[HSE06 with spin–orbit coupling] BaHfF6 in Cmme, electrons: thermoelectric power at 600 K and a carrier density of 1e+18 cm⁻³ = -722 μV/K, thermoelectric power at 600 K and a carrier density of 1e+19 cm⁻³ = -525 μV/K, thermoelectric power at 600 K and a carrier density of 1e+20 cm⁻³ = -330 μV/K, thermoelectric power at 600 K and a carrier density of 1e+21 cm⁻³ = -161 μV/K
[HSE] neodymium aluminum oxide in R-3c, hole-type charge carriers: thermoelectric power at 600 K and a carrier density of 1e+18 cm⁻³ = 802 μV/K, thermoelectric power at 600 K and a carrier density of 1e+19 cm⁻³ = 604 μV/K, thermoelectric power at 600 K and a carrier density of 1e+20 cm⁻³ = 407 μV/K, thermoelectric power at 600 K and a carrier density of 1e+21 cm⁻³ = 217 μV/K
[r2SCAN with spin–orbit coupling] Ca2Nb2O7 in C2/m, holes: thermoelectric power at 600 K and a carrier density of 1e+18 cm⁻³ = 838 μV/K, thermoelectric power at 600 K and a carrier density of 1e+19 cm⁻³ = 639 μV/K, thermoelectric power at 600 K and a carrier density of 1e+20 cm⁻³ = 441 μV/K, thermoelectric power at 600 K and a carrier density of 1e+21 cm⁻³ = 247 μV/K
[HSE06 with spin–orbit coupling] CsK2Sc(PO4)2 in P-3m1, holes: thermoelectric power at 600 K and a carrier density of 1e+18 cm⁻³ = 827 μV/K, thermoelectric power at 600 K and a carrier density of 1e+19 cm⁻³ = 628 μV/K, thermoelectric power at 600 K and a carrier density of 1e+20 cm⁻³ = 430 μV/K, thermoelectric power at 600 K and a carrier density of 1e+21 cm⁻³ = 231 μV/K